First-principles data

| Formula | Space group | System | Theory | Remark | Result |
|---|---|---|---|---|---|
| Hf$_2$ZrTiO$_8$ | C2/m, No. 12 | +1.5% biaxial strain in the (001) plane, other dimensions held | DFT-HSE06 | - | theoretical band-gap energy 4.05 eV |
| Zr$_6$C$_2$N | P$\bar{3}$1m, No. 162 | - | SevenNet-0 (machine-learned potential) | without LO-TO splitting | top zone-centre optical mode 576 1/cm |
| Ir$_5$Al | P4/mmm, No. 123 | - | DFT-HSE06 | without LO-TO splitting | top zone-centre optical mode 365 1/cm |
| CrGaF$_6$ | R$\bar{3}$, No. 148 | - | mBJ | - | largest local spin magnetic moment μ$_{spin}$ 2.754 Bohr magnetons |